Computed values

According to PBE, trigonal FeMo$_2$ (P$\bar{3}$m1, #164) (ordering with P$\bar{3}$m1 symmetry, 50% of pairs unlike) (remark: doubtful: it includes the strain energy of another functional's geometry) has an energy relative to the P$\bar{3}$m1 ordering with 67% unlike pairs of -17.59 meV/atom.